When Ca on Hf's site next to S on O's site in monoclinic HfO2 (P21/c) (charge +2, on the O site with 3 Hf at 2.04 to 2.14 Å) is calculated with DFT (r2SCAN), the mean QTAIM charge q(O) of 2 atoms 3.2 Å from the centre of the defect is -1.32 e, the net Bader charge of one hafnium atom located 3.3 Å from the centre of the defect is 2.58 e, the net Bader charge of one oxygen atom located 3.4 Å from the centre of the defect is -1.32 e, the net Bader charge of one hafnium atom located 3.4 Å from the centre of the defect is 2.59 e, the net Bader charge of one oxygen atom located 3.5 Å from the centre of the defect is -1.36 e and the net Bader charge of one hafnium atom located 3.8 Å from the centre of the defect is 2.60 e.
We ran r²SCAN on HSE06 geometries on F incorporated on the N sublattice neighboring Mn incorporated on the Ga sublattice in wurtzite GaN (P6₃mc) (-1 charge state, S = 5/2, symmetry close to C1) and found that its total fluorine spin population is 0.06 electrons, its total gallium spin population is 0.15 electrons, its total manganese spin population is 4.47 electrons and its total nitrogen spin population is 0.32 electrons.
We ran hybrid DFT (HSE06) on Ir incorporated on the Al sublattice in α-Al₂O₃ (charge -2, spin 1, about C3 symmetry, nucleus: O with 4 Al at 1.84 to 2.00 Å, 4.87 Å from the atom with the most spin, mean of 3 alike) (remark: this charge is never the stable one) and found that its ¹⁷O HFC principal value Aii (lowest in magnitude) is -1.30 MHz, its intermediate-magnitude principal value of the ¹⁷O hyperfine tensor is -1.31 MHz, its largest-magnitude principal value of the ¹⁷O hyperfine tensor is -2.29 MHz and its core spin-polarisation contribution to A_iso(¹⁷O) is 0.17 MHz.
When Cu incorporated on the Zn sublattice neighboring S incorporated on the O sublattice in wurtzite ZnO (charge +2, spin 1/2, about C1 symmetry, nucleus: O with 1 Cu at 1.82 Å and 3 Zn at 1.97 to 2.03 Å, 1.82 Å from the atom with the most spin, mean of 2 alike) is calculated with PBEsol on HSE06 geometries, the isotropic hyperfine parameter a for ¹⁷O is -8.68 MHz, the uniaxial hyperfine constant b of the oxygen-17 nucleus (A∥ = a + 2b) is -15.4 MHz, the nuclear quadrupole coupling constant of ¹⁷O is -1.41 MHz and the site spin magnetisation (Voronoi-cell integration) is 0.092 electrons.
We ran RPBE//r²SCAN+rVV10 on the reaction O-GaEt2* + NH2 → O-GaEt(CH2CH2)* + NH3 (hydrogen abstraction by a radical; following O-H* + GaEt3 → O-GaEt2* + C2H6; the grafted Ga is bonded to one O and one OH of the surface) on α-cristobalite SiO₂(101) slab with 4.9 single Si–OH groups per square nanometer of surface (simulation cell of area 1.63 nm²) (remark: not checked against measurements; no other adsorption site was searched) and found that its adsorption energy E_ads of the reactant (negative = exothermic) is -0.23 eV.
When an In atom (neighbours O at 2.09, 2.10, 2.20, 2.21 and 2.21 Å; nearest metal Zn at 2.97 Å) in a-InZnO (In:Zn = 1:5) (pristine structure from quench run 4) is calculated with HSE06 ΔSCF on r²SCAN geometries (remark: not checked against measurements; a learned potential made the glass), the In 3d XPS binding energy shift vs. the mean over In atoms in the defect-free film is -0.08 eV.
When SiH₃SiH₂SiH₂ on Si-terminated tetragonal WSi₂(112) with 4.8 CH₃ nm⁻² preadsorbed (A = 1.24 nm²) is calculated with optB88-vdW//rev-vdW-DF2 (remark: the same calculation in rev-vdW-DF2 missed its lab check on clean surfaces), the reaction energy of formation from gaseous SiH₄ and gaseous H₂ is 0.16 eV and the ΔE_ads relative to the clean surface (positive = weaker adsorption) is 1.26 eV.
We ran hybrid DFT (HSE06) on P incorporated on the C sublattice neighboring vanadium incorporated on the Si sublattice in 4H-SiC (4H polytype, charge 0, spin 1, on the quasi-cubic site of C and the quasi-cubic site of Si, about C3v symmetry, nucleus: P with 3 Si at 2.15 to 2.16 Å and 1 V at 2.28 Å, part of the defect, 2.28 Å from the atom with the most spin) (remark: the isotropic part lacks core polarization) and found that its isotropic hfcc a(³¹P) is -73.6 MHz and its ³¹P anisotropic hyperfine coupling constant b (A∥ = a + 2b) is -0.54 MHz.
We ran hybrid DFT (HSE06) on substitutional S in diamond (C) (charge -1, spin 1/2, about C2v symmetry, nucleus: C with 4 C at 1.52 to 1.55 Å, 2.54 Å from the atom with the most spin, mean of 2 alike) (remark: probably depends on the cell's size) and found that its A_iso(¹³C) is 25.3 MHz, its anisotropic ¹³C HFC A_aniso (A∥ = A_iso + 2A_aniso) is 0.65 MHz, its site spin magnetisation (Voronoi-cell integration) is 0.010 electrons, its s-orbital spin population in the atom's PAW sphere is 0.003 electrons and its atomic p spin population ρp (PAW sphere) is -0.002 electrons.
When an In atom (bonded to 6 O; 3.44 Å from the defect) at interstitial H (charge -1; as H on metal; nearest metals In at 1.7 Å, Zn at 1.8 Å, In at 2.1 Å, In at 3.3 Å and In at 3.4 Å) in a-InZnO (In:Zn = 2:1) is calculated with DFT (r2SCAN) (remark: such values missed their lab check, which had only other elements; a learned potential made the glass; usually not the lowest form at this charge), the C_Q(¹¹⁵In) is 136 MHz and the ηQ is 0.59.
When a freestanding HfO₂ membrane with (010) faces and 6 cation layers, derived from the polar oIII polymorph (Pca2_1) (polar axis c, 2×1 cell, bare, doped with 2 La for Hf and 1 O vacancy per 53 Å² cell, dopants in the outermost cation layer at the face with the higher vacuum level before doping) is calculated with r²SCAN+rVV10 (remark: not checked against measurements; includes a lasting rearrangement of the host), the mean change on doping in the bond vectors of cation layer 1, counted from the face with the higher vacuum level before doping is 0.87 angstrom, the mean change on doping in the bond vectors of cation layer 2, counted from the face with the higher vacuum level before doping is 0.15 angstrom, the mean change on doping in the bond vectors of cation layer 3, counted from the face with the higher vacuum level before doping is 0.04 angstrom, the mean change on doping in the bond vectors of cation layer 4, counted from the face with the higher vacuum level before doping is 0.02 angstrom, the mean change on doping in the bond vectors of cation layer 5, counted from the face with the higher vacuum level before doping is 0.01 angstrom and the mean change on doping in the bond vectors of cation layer 6, counted from the face with the higher vacuum level before doping is 0.00 angstrom.
We ran r²SCAN+rVV10 on In-doped wurtzite GaN with In on 8.33% of cation sites ((0001) growth plane, +3% biaxial strain, disorder represented by a single quasi-random Ga₄₄In₄N₄₈ supercell) and found that its Q_Bader(N), mean is -1.65 e.
We ran r²SCAN+rVV10 on a gain peak (mostly the umbrella of CH3 bonded to Si) in the infrared difference spectrum (after less before, reacting groups only, field normal to the surface, 20 cm-1 line width) of the step S-H* + SiMe3(NMe2) → S-SiMe3* + HNMe2 on zincblende ZnS(110) surface with one H₂S adsorbed per surface Zn atom and 1/3 of the molecules dissociated to SH + H (simulation cell of 1.2 nm²) (remark: the product may have lower forms) and found that its harm. freq. is 1267 1/cm.
We ran r²SCAN+rVV10 on a bilayer of GaSe-type Ga2SSe (Se-Ga-Ga-S from the bottom) on PtSe2 in AbC AbbA stacking (atomic planes listed from the bottom, A/B/C for anions, layers strained to share one in-plane unit cell) (remark: not checked against measurements) and found that its vertical separation between the closest atomic planes of neighboring layers is 3.203 angstrom, its ΔV (top vacuum − bottom vacuum) is -37.2 mV, its in-plane rigid-layer mode frequency is 13.8 1/cm, its layer-breathing mode (LBM) frequency for rigid layers is 23.3 1/cm and its electron transfer from the bottom layer to the top layer is -5.03 ×10¹² cm⁻².
When the band of the antisymmetric Ge-H stretch of GeH3 bonded to Ge (4 modes per cell) at the reacting site after the step Ge2H6(g) → GeH3* + GeH3* (at the two atoms of one dimer (bare Ge and bare Ge)) on otherwise H-terminated Ge(001)-2×1 (simulation cell of 2.6 nm²) is calculated with r²SCAN+rVV10 (remark: the product may have lower forms), the mean length of the bonds involved in the stretch is 1.530 angstrom and the axial component of the bond's Cartesian interatomic force constant is 15.7 eV/Å².
We ran harmonic transition-state theory on RPBE//rev-vdW-DF2 on the reaction Ni(CH2CHCH2)(Cp)* → Ni(Cp)* + CH2CHCH2* on Si-terminated NiSi2(111) precovered with 15.6 Ni per nm² (1.15 nm² cell) (remark: DFT didn't follow the whole path) and found that its log10 of the forward rate constant in s⁻¹ at 200 °C is 8.1, its log10 of the forward rate constant in s⁻¹ at 300 °C is 9.1, its log10 of the forward rate constant in s⁻¹ at 400 °C is 9.7, its log10 of the site-normalized backward rate constant in s⁻¹ at unit coverages, 300 °C is 1.7 and its log10 of the reaction probability per incident gas molecule at 300 °C is -5.9.
We ran r²SCAN on r²SCAN+rVV10 geometries on a C atom (bonded to 3 H and In; C-In 2.21 Å; one of 2 alike) of intact adsorbed InMe3 on (10-10) face of beta-Si₃N₄ bearing 4.5 NH₂ and 4.5 NH species per square nanometre (coverage = 0.76/nm2) and found that its Q_Bader of C (ground state) is -0.35 e, its Bader charge on core-ionised C, counting the hole's positive charge is -1.18 e and its adsorbate's uptake of Bader electrons in response to core ionisation (overstates the charge transfer) is 0.10.
We ran DFT (r2SCAN) on Hf incorporated on the Ti sublattice in cubic C1 Ti1 (Fm-3m) (rich limits from the elemental reference phases or the onset of spontaneous vacancy formation, neglecting secondary compound phases) (remark: not checked against measurements) and found that its heat of solution of bulk hafnium at the Ti-rich limit is -1.01 eV and its heat of solution of bulk hafnium at the C-rich limit is -1.81 eV.
When Cr on Ga's site in zinc-blende GaSb (F-43m) (in its lowest form at each charge) is calculated with DFT (r2SCAN) (remark: not checked against measurements), the P_min (q = 0), lowest principal value of the elastic dipole tensor Pij (P > 0 for expansion) is -1.9 eV, the intermediate principal elastic dipole component, charge 0 (sign convention: positive = expansive) is -1.1 eV and the maximum eigenvalue of the elastic dipole tensor Pij for q = 0 (positive = expansive) is 4.7 eV.
We ran DFT (r2SCAN) on Ti diffusion along the Σ3 (111)[1-10] symmetric tilt grain boundary in fcc Cu (remark: this method missed its lab check) and found that its substitutional Ti energy relative to the most stable Ti site there is 0.00 eV and its relative energy of the substitutional Ti–vacancy pair on Cu sites, referenced to the most stable Ti state there is 1.09 eV.
We ran DFT (PBEsol) on the band of the bend of OH bonded to Ga and In (the higher in wavenumber of 2 such; one mode per cell) at the reacting site before the step O-H* + Si(OEt)4 → O-Si(OEt)3* + EtOH on amorphous InGaZnO4 with 6.9 OH per nm² (1.2 nm² cell) (remark: such values missed their lab check in r2SCAN+rVV10; one small patch, and a learned potential made the glass) and found that its harm. freq. is 922 1/cm.
We ran r²SCAN+rVV10 on SiMe3(NHSiMe3) adsorbed on Si(110), with one H on each top Si atom (associative (non-dissociative) adsorption at 0.80 nm⁻²) (remark: not checked against measurements) and found that its adsorption energy, negative when adsorption is favourable is -0.44 eV.
When an O atom (bonded to 3 In at 2.08 to 2.15 Å) in a-In₂O₃ (pristine structure from quench run 6) is calculated with r²SCAN with semicore states (remark: such values missed their lab check; a learned potential made the glass), the C_Q(¹⁷O) is 3.84 MHz.
We ran DFT-LDA on a bilayer of SnSSe (S-Sn-Se from the bottom) on SnSSe (Se-Sn-S from the bottom) sliding from AcB CaB to AcB AbC stacking (stacking notation starts at the bottom, capitals mark anions) (remark: not checked against measurements) and found that its 2D elastic coefficient C11 for an individual layer is 72.2 N/m and its 2D elastic coefficient C12 for an individual layer is 17.8 N/m.
We ran r²SCAN on r²SCAN+rVV10 geometries on an N atom (in C8H21N2Si; bonded to 2 C and Si) of reacted SiH2(NEt2)2 (split into C8H21N2Si (on Cu and O) and H (on Cu)) on Cu₂O(111) (clean surface) (coverage = 0.81/nm2) (remark: another termination may be more stable; the surface is metastable, as it has a lower form; includes a rearrangement of the slab; other products may be lower) and found that its Q_Bader of N (ground state) is -1.56 e, its Bader charge on core-ionised N, counting the hole's positive charge is -1.34 e and its adsorbate's uptake of Bader electrons in response to core ionisation (overstates the charge transfer) is 0.20.
When one impact of a neutral 25 eV Ar atom on bare Ru(0001) (incident along the normal, on a line that passes 0.77 Å from Ru at the top and 1.30 Å from Ru 2.0 Å below the top, slab at 0 K, at the moment of the greatest force on the projectile) is calculated with DFT (r2SCAN) (remark: not checked against measurements; one trajectory, not a mean), the system potential energy measured from that of the unperturbed target and the free projectile is 15.62 eV.
When In incorporated on the N sublattice in hexagonal N1 Nb1 (P-6m2) (rich limits from the elemental reference phases or the onset of spontaneous vacancy formation, neglecting secondary compound phases) is calculated with DFT (r2SCAN) (remark: not checked against measurements), the heat of solution of bulk indium at the Nb-rich limit is 10.00 eV and the heat of solution of bulk indium at the N-rich limit is 12.65 eV.
We ran PBE0-D3(BJ)/SMD//B3LYP-D4 on the aqueous cleavage of the Si-Si bond of SiF3-SiH2BH3⁻ (a cluster model of boron-doped silicon) by F⁻ (microsolvated by 3 extra waters, 1 mol/L etchant, associative route) (remark: this method missed its lab check; continuum solvation is poor at so high a charge; a lower path may exist) and found that its ΔG‡ at 25 °C (maximum rise in G from the reactants or any prior minimum) is 130.3 kJ/mol and its lg(k/s⁻¹) per bond from Eyring theory at 25 °C and c(etchant) = 1 mol/L is -10.0.
When the etch step (*Ge)2(*GeH)SiF + HF(g) + H2O(g) → (*Ge)(*GeH)SiF2 + *GeH + H2O(g) (HF breaking the Si-Ge back bond, with H2O as the proton's relay) on Si0.5Ge0.5(100)-(2×1), with one H on each dimer atom (at the Si that starts bonded to F at 1.61, Ge at 2.38, Ge at 2.39 and Ge at 2.45 Å, whose 2.39 Å bond breaks, 1.22 nm² cell) is calculated with rev-vdW-DF2//r²SCAN+rVV10 (remark: r2SCAN+rVV10 missed its lab check on barriers; a higher saddle may lie on the way; one random arrangement of the alloy; the saddle covers only a later part of the step), the reaction barrier measured from the adsorbed initial state is 0.97 eV and the relative TS energy (separated reactants = 0) is 0.12 eV.
When In incorporated on the Sn sublattice in rutile SnO₂ (P4₂/mnm) (charge +1, spin 1, about C2v symmetry, nucleus: Sn with 6 O at 2.04 to 2.07 Å, 4.76 Å from the atom with the most spin, mean of 2 alike) is calculated with PBEsol on HSE06 geometries (remark: not a gapped ground state in this method), the site spin magnetisation (Voronoi-cell integration) is -0.001 electrons.
We ran PBE0-D3(BJ) on r²SCAN+rVV10 geometries on the reaction Si-O + NH3 → Si-NH2 + H-O of one molecule with one Si-O bond in Y₂Si₂O₇ (amorphous) (for one representative 1.67 Å Si–O bond, attacked Si coordinated by 4 O, leaving O by 2 Si, Si–O–Si angle 123°) (remark: the same calculation in r2SCAN+rVV10 missed its lab check on reaction energies; a learned potential made the glass; other bonds change too; the search is unsure in glasses with a metal) and found that its reaction energy relative to the gas-phase molecule and the pristine glass (negative = exothermic) is 1.11 eV.
We ran DFT (r2SCAN) on vacancy-assisted Sn migration in cubic Al1 Os1 (Pm-3m) (on the Al sublattice, in a pair with one Al vacancy) (remark: not checked against measurements; an upper bound; activation energies built on it missed their lab check) and found that its barrier to long-range 3D migration is 4.31 eV and its energy of the highest solute–vacancy exchange transition state above the lowest-energy solute–vacancy pair is 3.92 eV.